DFT results

Ba2MnCrP4O14 (space group P1)
functional: GW (G0W0@r²SCAN)
calculated band gap: 5.19 eV

ZnSnO3 (space group Pnc2), neutral missing oxygen atom (site 2 of 4), 40-atom host supercell, chemical potentials taken from the elemental phases
functional: DFT (PBEsol)
formation energy: 3.27 eV

Nb3MoCN2 (space group Immm), (100) slab, 8.7 Å thick
functional: PET-MAD-S 1.6 (machine-learned potential)
surface energy: 1.58 J/m²

Ba2HfFeO6 (space group Fm-3m), substitutional chlorine on the oxygen site, sublattice concentration 1/18
functional: BEEF-vdW
density of states within about 0.4 eV of the Fermi level: 0.328 states/eV per atom
spin polarisation near the Fermi level: -76.43 %
net spin moment of the cell: 11.1 μB
largest spin moment on one atom: 2.951 μB